{"compound": "CuInSnO4", "space_group": "Imma", "method": "DFT (PBEsol)", "electronic density of states near the Fermi level (within about 0.4 eV) [states/eV per atom]": 0.790}
{"compound": "IrNiCu9Al", "space_group": "P3m1, trigonal", "method": "PET-OMat-S (machine-learned potential)", "ΔHf [eV per atom]": 0.01}